Calculated properties

At the r2SCAN level, Sr2MgRh4Sb3 in P-4m2 shows an atomic volume of 21 Å3/atom.
At the r2SCAN level, Ti4VN4 in I4/m shows an atomic volume of 10 Å3/atom.
According to r2SCAN, PrNi5Sn in P63/mmc has an atomic volume of 15 Å3/atom.
At the r²SCAN+U level, CeHfF7 in P21 shows an atomic volume of 17 Å3/atom.
At the r2SCAN level, CuAg12In3 in P4/mmm shows an atomic volume of 18 Å3/atom.
At the r2SCAN level, YAlIrO6 in P-31c shows an atomic volume of 12 Å3/atom.
At the r2SCAN level, Mn5Pd6Au in Immm shows an atomic volume of 15 Å3/atom.
At the r²SCAN+U level, Ba3Ni2O6 in I4/mmm shows an atomic volume of 15 Å3/atom.
According to r2SCAN, MgCu2Zn4 in I4/mmm has an atomic volume of 14 Å3/atom.
At the r2SCAN level, CoSn4 in Ccce shows an atomic volume of 22 Å3/atom.
According to r²SCAN+rVV10, Pt(NH3)2(NO2)2 in C2/m has an atomic volume of 9 Å3/atom.
At the r2SCAN level, Rh8Pd in I4/mmm shows an atomic volume of 14 Å3/atom.
According to r2SCAN, IrPt3 in P4/nmm has an atomic volume of 15 Å3/atom.
According to r2SCAN, Sc2IrCuGa4 in Amm2 has an atomic volume of 16 Å3/atom.
According to r²SCAN+rVV10, ZrI2Br in Ama2 has an atomic volume of 36 Å3/atom.
At the r2SCAN level, EuGaN in P4/nmm shows an atomic volume of 17 Å3/atom.